Formula	Symmetry	System	Method	Result
rhombohedral BiCsF6Rb2	No. 146	+0.5% (0001) biaxial strain	PBEsol	energy relative to the unstrained cell 0.162 meV/atom; mean in-plane stress, positive in tension 0.220 GPa
β-cristobalite SiO2	I-42d	+2.4% shear strain between [110] and [001]	r2SCAN	energy relative to the unstrained cell 0.866 meV/atom; shear stress 0.572 GPa
rhombohedral Br2CY2	No. 166	+1.2% shear deformation between [11-20] and [0001]	PET-MAD-S 1.6+D3(BJ) (machine-learned potential)	energy relative to the unstrained cell 0.091 meV/atom; shear stress 0.109 GPa
tetragonal Al2As3Ga	No. 119	+2.4% (110) biaxial strain	PBEsol	energy relative to the unstrained cell 8.401 meV/atom; mean in-plane stress, positive in tension 2.425 GPa
sphalerite (zinc sulphide)	-	biaxially strained by -3% in the (111) plane, cell otherwise fixed	PET-MAD-S 1.6 (machine-learned potential)	energy relative to the unstrained cell 21.04 meV/atom; mean in-plane stress, positive in tension -6.155 GPa
MgZnTe2	P-4m2	+2.4% uniaxial strain along [001]	PBEsol	energy relative to the unstrained cell 1.747 meV/atom; uniaxial stress, positive in tension 0.807 GPa
tetragonal Ga2S2Te	No. 109	-0.75% (110) biaxial strain	PBEsol	energy relative to the unstrained cell 0.475 meV/atom; mean in-plane stress, positive in tension -0.407 GPa
monoclinic AlGaInN3	No. 8	+0.8% (010) biaxial strain	r2SCAN	energy relative to the unstrained cell 1.776 meV/atom; mean in-plane stress, positive in tension 3.069 GPa
chalcopyrite CuGaSe2	I-42d	+2.25% biaxial strain in the (110) plane	PET-OMat-S+D3(BJ) (machine-learned potential)	energy relative to the unstrained cell 8.378 meV/atom; mean in-plane stress, positive in tension 2.704 GPa
monoclinic S3SeTe2Zr3	No. 8	+1.5% (001) biaxial strain	rVV10	energy relative to the unstrained cell 4.799 meV/atom; mean in-plane stress, positive in tension 1.830 GPa
orthorhombic yttrium indium oxide	-	+3% (001) biaxial strain	r2SCAN	energy relative to the unstrained cell 18.77 meV/atom; mean in-plane stress, positive in tension 7.462 GPa
orthorhombic Ca2S4Th	No. 65	-4.5% uniaxial deformation along [001]	PET-MAD-S 1.6 (machine-learned potential)	energy relative to the unstrained cell 19.05 meV/atom; uniaxial stress, positive in tension -5.005 GPa
GaAlSb2	R3m	-1.2% biaxial strain in the (0001) plane	PET-MAD-S 1.6 (machine-learned potential)	energy relative to the unstrained cell 2.884 meV/atom; mean in-plane stress, positive in tension -1.347 GPa
trigonal Hf2S3Se3Sn	No. 156	-3% (0001) biaxial strain	r2SCAN+D3(BJ)	energy relative to the unstrained cell 22.78 meV/atom; mean in-plane stress, positive in tension -5.339 GPa
trigonal Cl6NaRbTe	No. 149	-1.2% uniaxial deformation along [1-100]	PET-OMat-S (machine-learned potential)	energy relative to the unstrained cell 0.145 meV/atom; uniaxial stress, positive in tension -0.116 GPa
powellite (calcium molybdate)	-	+2% uniaxial deformation along [001]	LDA	energy relative to the unstrained cell 1.725 meV/atom; uniaxial stress, positive in tension 2.214 GPa